According to mBEEF, substitutional Pb on the Sn site (11-fold site) in SrSn4 intermetallic in C2/c (substitution level 1/24) (remark: doubtful: it includes the strain energy of another functional's geometry) has an energy of substitution of 0.0 eV. At the TM level, Bi substituting for Pd in Pd3In in Pm-3m (1 in 24) (remark: doubtful: it includes the strain energy of another functional's geometry) shows an energy of substitution of -0.3 eV. At the r2SCAN level, substitutional Se on the S site (next to 3 Co and 1 S) in cobalt copper sulfide Co3CuS8 in R-3 (substitution level 1/16) shows an energy of substitution of 0.2 eV. According to r2SCAN, substitutional Mg on the Ag site in silver tantalum sulfide AgTaS3 in Cmcm (substitution level 1/6) has an energy of substitution of -1.7 eV. According to HSE06, substitutional Ba on the Rb site in rubidium nickel fluoride Rb2NiF5 in P4/mmm (substitution level 1/8) (remark: doubtful: it includes the strain energy of another functional's geometry) has an energy of substitution of -3.6 eV. At the optPBE-vdW level, substitutional I on the S site (next to 1 Hf and 2 Sn) in HfSn3S2Se6 in Pm (substitution level 1/4) (remark: doubtful: it includes the strain energy of another functional's geometry) shows an energy of substitution of -0.3 eV. At the TM level, Ti substituting for Ta (site 1 of 2) in 1T'-TaTe2 in C2/m (1 in 9) (remark: doubtful: it includes the strain energy of another functional's geometry) shows an energy of substitution of -0.7 eV. At the r2SCAN+rVV10 level, substitutional P on the Se site in Cu2PdGeSe4 in I-42m (substitution level 1/16) (remark: doubtful: it includes the strain energy of another functional's geometry) shows an energy of substitution of 0.4 eV. According to PBEsol, substitutional Ag on the Mn site in manganese nickel sulfide MnNi3S4 in P-43m (substitution level 1/4) has an energy of substitution of 4.6 eV. At the MS-B86bl level, substitutional Au on the W site in tungsten oxide WO3 in Pm-3m (substitution level 1/8) (remark: doubtful: it includes the strain energy of another functional's geometry) shows an energy of substitution of 11.3 eV. At the PET-OMat-S (machine-learned potential) level, substitutional Pt on the Nb site (next to 2 Au and 12 Nb) in Nb3Au2 intermetallic in I4/mmm (substitution level 1/15) shows an energy of substitution of 0.1 eV. At the SevenNet-l3i5 (machine-learned potential) level, substitutional Ge on the Sb site (site 2 of 2) in ordered In0.5Ga0.5As0.625Sb0.375 in Amm2 (substitution level 1/6) shows an energy of substitution of 0.1 eV. According to r2SCAN, Re substituting for Ti in 1T-TiS2 in P-3m1 (1 in 9) (remark: doubtful: it includes the strain energy of another functional's geometry) has an energy of substitution of 4.0 eV. According to r2SCAN+D3(BJ)-ATM, substitutional Ag on the Y site in beta-Y2Si2O7 (substitution level 1/6) (remark: doubtful: it includes the strain energy of another functional's geometry) has an energy of substitution of 11.5 eV. At the vdW-DF level, Br substituting for Se in NaAg2TlSe2 in P-3m1 (1 in 18) (remark: doubtful: it includes the strain energy of another functional's geometry) shows an energy of substitution of -0.4 eV. According to PET-OMat-S (machine-learned potential), substitutional Pb on the Sn site (next to 6 S) in ordered HfSnS3.5Se0.5 in P3m1 (substitution level 1/6) (remark: doubtful: it includes the strain energy of another functional's geometry) has an energy of substitution of 1.3 eV.